Calculated properties

| crystal | case | method | remark | (+2/+1) charge transition level above the VBM of In₀.₅Ga₀.₅As [eV] |
|---|---|---|---|---|
| As_Al near the Al₂O₃/cation-terminated In₀.₅Ga₀.₅As(001) interface | 5.8 Å into the amorphous Al2O3 from interface 1, the upper cation-terminated (001) face of In0.5Ga0.5As against Al2O3, at a site bonded to 5 O | HISS | one site in one model; one charge is only metastable; the same calculation in HSE06 missed its lab check | 1.19 |